First-principles data

Cr<sub>3</sub>NiRh<sub>4</sub> (I4/mmm, tetragonal) by r²SCAN → Cr 3d PDOS per atom integrated over occupied states 4.9, chromium 3d band centre (filled states only, Fermi level at zero) -2.07 eV, Ni 3d PDOS per atom integrated over occupied states 8.7, nickel 3d band centre (filled states only, Fermi level at zero) -2.09 eV, Rh 4d PDOS per atom integrated over occupied states 8.3, rhodium 4d band centre (filled states only, Fermi level at zero) -2.94 eV
Ta4W3Ir (Pmmm) by r²SCAN → Ta 5d PDOS per atom integrated over occupied states 3.9, tantalum 5d band centre (filled states only, Fermi level at zero) -2.72 eV, W 5d PDOS per atom integrated over occupied states 5.0, tungsten 5d band centre (filled states only, Fermi level at zero) -2.32 eV, Ir 5d PDOS per atom integrated over occupied states 7.8, iridium 5d band centre (filled states only, Fermi level at zero) -3.95 eV
C7H7LaN2O8 (P-1) by r2SCAN+rVV10 → O 2p PDOS per atom integrated over occupied states 4.7, DOS-weighted average of E − E<sub>VBM</sub> over occupied O 2p states -3.05 eV, N 2p PDOS per atom integrated over occupied states 3.5, DOS-weighted average of E − E<sub>VBM</sub> over occupied N 2p states -3.97 eV, H 1s PDOS per atom integrated over occupied states 0.5, DOS-weighted average of E − E<sub>VBM</sub> over occupied H 1s states -6.08 eV
CrRuRhSi (F-43m, cubic) by r²SCAN → Cr 3d PDOS per atom integrated over occupied states 4.9, chromium 3d band centre (filled states only, Fermi level at zero) -2.38 eV, Ru 4d PDOS per atom integrated over occupied states 7.5, ruthenium 4d band centre (filled states only, Fermi level at zero) -3.27 eV, Rh 4d PDOS per atom integrated over occupied states 8.3, rhodium 4d band centre (filled states only, Fermi level at zero) -3.79 eV
TaCuGa (Amm2, orthorhombic) by r²SCAN → Ta 5d PDOS per atom integrated over occupied states 4.1, tantalum 5d band centre (filled states only, Fermi level at zero) -1.87 eV, Cu 3d PDOS per atom integrated over occupied states 9.6, copper 3d band centre (filled states only, Fermi level at zero) -3.47 eV, Ga 4s PDOS per atom integrated over occupied states 1.0, gallium 4s band centre (filled states only, Fermi level at zero) -7.58 eV
La<sub>2</sub>HBr<sub>3</sub> (C2/m, monoclinic) by r2SCAN+rVV10 → La 5d PDOS per atom integrated over occupied states 1.9, DOS-weighted average of E − E<sub>VBM</sub> over occupied La 5d states -3.51 eV, La 4f PDOS per atom integrated over occupied states 0.2, DOS-weighted average of E − E<sub>VBM</sub> over occupied La 4f states -2.81 eV, H 1s PDOS per atom integrated over occupied states 1.1, DOS-weighted average of E − E<sub>VBM</sub> over occupied H 1s states -4.84 eV
Ba<sub>2</sub>Pd<sub>4</sub>SnSb<sub>3</sub> (P-4m2, tetragonal) by r²SCAN → Sn 5p PDOS per atom integrated over occupied states 2.8, tin 5p band centre (filled states only, Fermi level at zero) -2.77 eV, Sb 5s PDOS per atom integrated over occupied states 1.7, antimony 5s band centre (filled states only, Fermi level at zero) -9.57 eV, Sb 5p PDOS per atom integrated over occupied states 3.8, antimony 5p band centre (filled states only, Fermi level at zero) -3.00 eV
Y<sub>2</sub>PdGa (Amm2, orthorhombic) by r²SCAN → Y 4d PDOS per atom integrated over occupied states 1.9, yttrium 4d band centre (filled states only, Fermi level at zero) -1.86 eV, Pd 4d PDOS per atom integrated over occupied states 9.2, palladium 4d band centre (filled states only, Fermi level at zero) -3.33 eV, Ga 4s PDOS per atom integrated over occupied states 1.2, gallium 4s band centre (filled states only, Fermi level at zero) -6.30 eV
SrTa<sub>2</sub>V<sub>2</sub>O<sub>11</sub> (Cm, monoclinic) by r²SCAN → Ta 5d PDOS per atom integrated over occupied states 2.3, DOS-weighted average of E − E<sub>VBM</sub> over occupied Ta 5d states -3.73 eV, V 3d PDOS per atom integrated over occupied states 2.9, DOS-weighted average of E − E<sub>VBM</sub> over occupied V 3d states -3.07 eV, O 2p PDOS per atom integrated over occupied states 4.9, DOS-weighted average of E − E<sub>VBM</sub> over occupied O 2p states -2.17 eV
In<sub>3</sub>TaO<sub>7</sub> (P-1, triclinic) by r²SCAN → In 5s PDOS per atom integrated over occupied states 0.6, DOS-weighted average of E − E<sub>VBM</sub> over occupied In 5s states -4.73 eV, In 5p PDOS per atom integrated over occupied states 0.7, DOS-weighted average of E − E<sub>VBM</sub> over occupied In 5p states -3.07 eV, Ta 5d PDOS per atom integrated over occupied states 2.3, DOS-weighted average of E − E<sub>VBM</sub> over occupied Ta 5d states -3.87 eV
Ba<sub>2</sub>SrTi<sub>2</sub>O<sub>7</sub> (I4/mmm, tetragonal) by r²SCAN → Ba 5p PDOS per atom integrated over occupied states 5.9, DOS-weighted average of E − E<sub>VBM</sub> over occupied Ba 5p states -10.58 eV, Ti 3d PDOS per atom integrated over occupied states 2.0, DOS-weighted average of E − E<sub>VBM</sub> over occupied Ti 3d states -2.95 eV, O 2p PDOS per atom integrated over occupied states 5.1, DOS-weighted average of E − E<sub>VBM</sub> over occupied O 2p states -1.87 eV
Sr<sub>3</sub>Ag<sub>4</sub>Au<sub>4</sub> (Immm, orthorhombic) by r²SCAN → Ag 4d PDOS per atom integrated over occupied states 9.9, silver 4d band centre (filled states only, Fermi level at zero) -4.72 eV, Au 5d PDOS per atom integrated over occupied states 9.8, gold 5d band centre (filled states only, Fermi level at zero) -4.45 eV
La<sub>2</sub>MnPd<sub>4</sub>Ge<sub>3</sub> (P-4m2, tetragonal) by r²SCAN → La 5d PDOS per atom integrated over occupied states 2.1, lanthanum 5d band centre (filled states only, Fermi level at zero) -2.40 eV, La 4f PDOS per atom integrated over occupied states 0.2, lanthanum 4f band centre (filled states only, Fermi level at zero) -2.00 eV, Mn 3d PDOS per atom integrated over occupied states 5.4, manganese 3d band centre (filled states only, Fermi level at zero) -3.50 eV
Ba<sub>3</sub>Sr<sub>5</sub>Mo<sub>8</sub>O<sub>24</sub> (P222, orthorhombic) by r2SCAN+U → Ba 5p PDOS per atom integrated over occupied states 5.9, DOS-weighted average of E − E<sub>VBM</sub> over occupied Ba 5p states -12.45 eV, Mo 4d PDOS per atom integrated over occupied states 3.8, DOS-weighted average of E − E<sub>VBM</sub> over occupied Mo 4d states -4.36 eV, O 2p PDOS per atom integrated over occupied states 5.1, DOS-weighted average of E − E<sub>VBM</sub> over occupied O 2p states -4.27 eV
Pd<sub>6</sub>AuZn<sub>5</sub> (Immm, orthorhombic) by r²SCAN → Pd 4d PDOS per atom integrated over occupied states 9.6, palladium 4d band centre (filled states only, Fermi level at zero) -3.06 eV, Au 5d PDOS per atom integrated over occupied states 9.8, gold 5d band centre (filled states only, Fermi level at zero) -4.55 eV, Zn 3d PDOS per atom integrated over occupied states 10, zinc 3d band centre (filled states only, Fermi level at zero) -7.37 eV
La<sub>2</sub>Ru<sub>2</sub>GaSn (Cm, monoclinic) by r²SCAN → Sn 5p PDOS per atom integrated over occupied states 2.7, tin 5p band centre (filled states only, Fermi level at zero) -2.41 eV
LaY<sub>5</sub>Ag<sub>4</sub> (P4/mmm, tetragonal) by r²SCAN → Ag 4d PDOS per atom integrated over occupied states 9.7, silver 4d band centre (filled states only, Fermi level at zero) -5.23 eV
LaRh<sub>2</sub>ZnSi (P4/nmm, tetragonal) by r²SCAN → La 5d PDOS per atom integrated over occupied states 2.2, lanthanum 5d band centre (filled states only, Fermi level at zero) -2.92 eV, La 4f PDOS per atom integrated over occupied states 0.2, lanthanum 4f band centre (filled states only, Fermi level at zero) -2.07 eV, Rh 4d PDOS per atom integrated over occupied states 8.5, rhodium 4d band centre (filled states only, Fermi level at zero) -2.87 eV
GdBe<sub>2</sub>B<sub>4</sub>O<sub>8</sub>(BO<sub>3</sub>) (Pna2<sub>1</sub>, orthorhombic) by r²SCAN → Gd 5d PDOS per atom integrated over occupied states 1.1, DOS-weighted average of E − E<sub>VBM</sub> over occupied Gd 5d states -2.88 eV, Gd 4f PDOS per atom integrated over occupied states 7.1, DOS-weighted average of E − E<sub>VBM</sub> over occupied Gd 4f states -2.47 eV, B 2p PDOS per atom integrated over occupied states 1.1, DOS-weighted average of E − E<sub>VBM</sub> over occupied B 2p states -4.83 eV
Hg<sub>2</sub>Sb<sub>3</sub>Br (C2/c, monoclinic) by r2SCAN+rVV10 → Hg 5d PDOS per atom integrated over occupied states 9.9, DOS-weighted average of E − E<sub>VBM</sub> over occupied Hg 5d states -6.63 eV, Sb 5s PDOS per atom integrated over occupied states 1.8, DOS-weighted average of E − E<sub>VBM</sub> over occupied Sb 5s states -8.86 eV, Sb 5p PDOS per atom integrated over occupied states 3.4, Br 4p PDOS per atom integrated over occupied states 5.7
Y<sub>5</sub>Au<sub>4</sub>In (P4/mmm, tetragonal) by r²SCAN → In 5p PDOS per atom integrated over occupied states 2.4, indium 5p band centre (filled states only, Fermi level at zero) -2.12 eV
La2AgZn4In3 (P-4m2) by r²SCAN → La 5d PDOS per atom integrated over occupied states 2.4, lanthanum 5d band centre (filled states only, Fermi level at zero) -1.87 eV, La 4f PDOS per atom integrated over occupied states 0.1, lanthanum 4f band centre (filled states only, Fermi level at zero) -1.32 eV, Ag 4d PDOS per atom integrated over occupied states 9.8, silver 4d band centre (filled states only, Fermi level at zero) -4.85 eV
Ni<sub>2</sub>ZrTe<sub>3</sub> (C2/m, monoclinic) by r²SCAN → Te 5p PDOS per atom integrated over occupied states 4.4, tellurium 5p band centre (filled states only, Fermi level at zero) -3.35 eV
YSc<sub>2</sub>NiCu<sub>2</sub>Al<sub>3</sub> (Amm2, orthorhombic) by r²SCAN → Cu 3d PDOS per atom integrated over occupied states 9.7, copper 3d band centre (filled states only, Fermi level at zero) -3.44 eV, Al 3p PDOS per atom integrated over occupied states 2.6, aluminum 3p band centre (filled states only, Fermi level at zero) -2.68 eV